Simulation summary

CoCs₃H₆(1 1 0) (space group Fm3̄m), d_slab = 12.4 Å
functional: DFT-r2SCAN
valence band maximum below the vacuum level: 2.38 eV

F₆GaY(0 0 1) (space group Fm3̄m), d_slab = 4.1 Å
functional: DFT-HSE06
computed lowest direct bandgap: 6.394 eV

PNF2 (space group Cmc21)
functional: PET-MAD-S 1.6+D3(BJ) (machine-learned potential)
bulk modulus B: 19 GPa

AlScTiZr (space group P4/nmm)
functional: MACE-MPA-0 (machine-learned potential)
bulk modulus B: 96 GPa

L12 CoPt₃(1 1 1), d_slab = 11.1 Å
functional: DFT-HSE06
computed bandgap energy: 0.00 eV

Sc2Rh3Ga (space group P-3m1), (10-10) surface, 11.4 Å film
functional: PET-OMat-S (machine-learned potential)
surface energy: 1.74 J/m^2

Ag2CrO2 (space group P-3m1), (10-10) surface, 7.6 Å film
functional: PBEsol+U
workfunction: 4.87 eV

HfTi4N5 (space group Immm), (010) surface, 4.3 Å film
functional: DFT-PBEsol
surface energy: 1.60 J/m^2

Al₃W (space group C2/m)
functional: DFT-r2SCAN
lattice parameter along the a axis: 16.35 Å
b-axis length: 3.610 Å
c-axis lattice parameter: 8.300 Å
interaxial angle β in the conventional cell: 102.1 degrees

Sc5SiSe4 (space group I4/m)
functional: WC
density of electronic states g(E) within roughly 0.4 eV on either side of the Fermi level: 0.495 states/eV per atom

C₃Nb₂Ta (space group C2/m), V_Nb⁰ (site 1 of 3), 36 atoms/cell
functional: DFT-r2SCAN
mean outward displacement of first-shell atoms from the defect site: 0.035 Å
maximum host-atom displacement: 0.119 Å

HfNi₂Si₂ (space group P4/nmm), Ti_Hf, 1 out of 8
functional: DFT-HSE06
density of electronic states g(E) within roughly 0.4 eV on either side of the Fermi level: 0.342 states/eV per atom

Mo₃S₇SeTi (space group Pm), V_Mo⁰ (next to 4 S and 2 Se), 24 atoms/cell
functional: rVV10
remark: doubtful: the cell, or its vacuum, may be too small for this result
density of electronic states g(E) within roughly 0.4 eV on either side of the Fermi level: 0.518 states/eV per atom

Ca6Sn2O (space group P-3m1)
functional: DFT-r2SCAN
lattice parameter along the a axis: 6.937 Å
c-axis lattice parameter: 5.694 Å
ρ: 3.457 g/cm^3
average distance from each atom to its closest neighbor: 2.632 Å
separation of the closest pair of atoms: 2.394 Å

Ge4SeTe3 (space group P2/c), (110) surface, 10.4 Å film
functional: HSEsol
remark: doubtful: the cells may differ in a second way, such as a distortion that only some of them made, so their differences needn't come from the stated change
valence band maximum below the vacuum level: 4.79 eV

In₂SbTi₅(1 0 0) (space group I4/mmm), d_slab = 8.3 Å
functional: DFT-HSE06
workfunction: 4.17 eV